Simulation summary

When a 2D sheet of Cd1 Cl2 (space group R-3m, #166) (4 layers) is calculated with PBE+D3(BJ), the mean nearest-neighbor separation is 2.657 angstrom, the thickness between the outermost atoms is 20.51 angstrom and the average interlayer spacing is 5.869 angstrom.
We ran DFT-PBE on L10 MnGa(101) (10.9 Å film) and found that its mean nearest-neighbor separation is 2.634 angstrom, its z_max − z_min of the slab's atomic positions is 9.115 angstrom and its shortest interatomic contact is 2.625 angstrom.
When the (010) surface of beta-Ga2Se3 (space group Cc) (11.7 Å film) is calculated with DFT-PBEsol, the mean nearest-neighbor separation is 2.379 angstrom, the z_max − z_min of the slab's atomic positions is 10.12 angstrom and the shortest interatomic contact is 2.324 angstrom.
We ran DFT-PBEsol on orthorhombic PtSi(001) (11.9 Å film) and found that its mean nearest-neighbor separation is 2.405 angstrom, its z_max − z_min of the slab's atomic positions is 10.85 angstrom and its shortest interatomic contact is 2.367 angstrom.
We ran DFT-PBE on O3 Sc2(0001) (space group R-3c, #167) (9.6 Å film) and found that its mean nearest-neighbor separation is 2.032 angstrom, its z_max − z_min of the slab's atomic positions is 7.085 angstrom and its shortest interatomic contact is 1.952 angstrom.
When the (100) surface of MnP-type CrP (space group Pnma) (7.9 Å film) is calculated with DFT-PBEsol (remark: doubtful), the mean nearest-neighbor separation is 2.284 angstrom, the z_max − z_min of the slab's atomic positions is 7.002 angstrom and the shortest interatomic contact is 2.244 angstrom.
We ran DFT-PBE on Ag1 As2 Cu1 S2(100) (space group Pmn21, #31) (7.8 Å film) and found that its mean nearest-neighbor separation is 2.297 angstrom, its z_max − z_min of the slab's atomic positions is 6.357 angstrom and its shortest interatomic contact is 2.219 angstrom.
When a sheet of ZrSe2 (space group P63/mmc) (3 layers) is calculated with PBE+D3(BJ), the mean nearest-neighbor separation is 2.707 angstrom, the thickness between the outermost atoms is 16.15 angstrom and the average interlayer spacing is 6.382 angstrom.
When the (110) surface of Hf4TiN5 (space group I4/mmm) (6.7 Å film) is calculated with DFT-PBEsol, the mean nearest-neighbor separation is 2.147 angstrom, the z_max − z_min of the slab's atomic positions is 4.696 angstrom and the shortest interatomic contact is 1.986 angstrom.
When a sheet of ZrSnS4 (space group P2/m) (1 layer) is calculated with r2SCAN+D3(BJ), the mean nearest-neighbor separation is 2.556 angstrom, the thickness between the outermost atoms is 2.917 angstrom, the cell length a is 3.656 angstrom and the lattice parameter b is 6.412 angstrom.
We ran PBE+D3(BJ) on a 2D sheet of As1 I6 Sb1 (space group R3, #146) (1 layer) and found that its mean nearest-neighbor separation is 2.897 angstrom, its thickness between the outermost atoms is 3.452 angstrom and its cell length a is 7.264 angstrom.
We ran DFT-PBEsol on the (111) surface of Cs2HfCl6 (space group Fm-3m) (17.9 Å film) and found that its mean nearest-neighbor separation is 2.704 angstrom, its z_max − z_min of the slab's atomic positions is 14.84 angstrom and its shortest interatomic contact is 2.436 angstrom.
We ran DFT-PBE on Al1 N3 Sc2(10-10) (space group P-3m1, #164) (10.8 Å film) and found that its mean nearest-neighbor separation is 2.037 angstrom, its z_max − z_min of the slab's atomic positions is 9.479 angstrom and its shortest interatomic contact is 1.891 angstrom.
We ran DFT-PBEsol on the (0001) surface of hexagonal Na3Bi (space group P63/mmc) (14.4 Å film) and found that its mean nearest-neighbor separation is 3.150 angstrom, its z_max − z_min of the slab's atomic positions is 12.57 angstrom and its shortest interatomic contact is 3.123 angstrom.
We ran DFT-PBE on F6 Ge1 K1 Rb1(11-20) (space group P3m1, #156) (5.9 Å film) and found that its mean nearest-neighbor separation is 2.014 angstrom, its z_max − z_min of the slab's atomic positions is 4.969 angstrom and its shortest interatomic contact is 1.796 angstrom.
When a 2D sheet of Nb1 S2 (space group P63/mmc, #194) (4 layers) is calculated with PBE+D3(BJ), the mean nearest-neighbor separation is 2.465 angstrom, the thickness between the outermost atoms is 20.55 angstrom and the average interlayer spacing is 5.803 angstrom.
When Ag1 I1 O4(001) (space group I41/a, #88) (11.7 Å film) is calculated with DFT-PBEsol, the mean nearest-neighbor separation is 1.904 angstrom, the z_max − z_min of the slab's atomic positions is 10.87 angstrom and the shortest interatomic contact is 1.791 angstrom.
We ran DFT (r2SCAN) on As2 Ga1 In1(11-20) (space group P3m1, #156) (4.1 Å film) and found that its mean nearest-neighbor separation is 2.465 angstrom, its z_max − z_min of the slab's atomic positions is 2.819 angstrom and its shortest interatomic contact is 2.391 angstrom.
We ran DFT-PBE on the (11-20) surface of NbSiC2 (space group P3m1) (9.7 Å film) and found that its mean nearest-neighbor separation is 1.918 angstrom, its z_max − z_min of the slab's atomic positions is 8.264 angstrom and its shortest interatomic contact is 1.814 angstrom.
We ran DFT (r2SCAN) on Ga2 N1 P1(11-20) (space group P3m1, #156) (7.0 Å film) and found that its mean nearest-neighbor separation is 1.996 angstrom, its z_max − z_min of the slab's atomic positions is 6.327 angstrom and its shortest interatomic contact is 1.850 angstrom.
We ran DFT-PBEsol on fcc Co(111) (12.0 Å film) and found that its mean nearest-neighbor separation is 2.406 angstrom, its z_max − z_min of the slab's atomic positions is 9.916 angstrom and its shortest interatomic contact is 2.396 angstrom.
When a (110)-oriented film of O2 Ti1 (about 10 Å thick, with S for the outermost O) is calculated with DFT-PBEsol, the mean nearest-neighbor separation is 1.964 angstrom, the thickness between the outermost atoms is 10.30 angstrom and the substituent–host NN distance in the slab is 2.362 angstrom.
When Bi2 Cd1 K2 Zn1(11-20) (space group P-6m2, #187) (7.2 Å film) is calculated with DFT-PBEsol, the mean nearest-neighbor separation is 2.952 angstrom, the z_max − z_min of the slab's atomic positions is 5.527 angstrom and the shortest interatomic contact is 2.586 angstrom.
When the (010) surface of CoPtSi2 (space group Pmc21) (17.7 Å film) is calculated with DFT-PBEsol, the mean nearest-neighbor separation is 2.290 angstrom, the z_max − z_min of the slab's atomic positions is 16.45 angstrom and the shortest interatomic contact is 2.255 angstrom.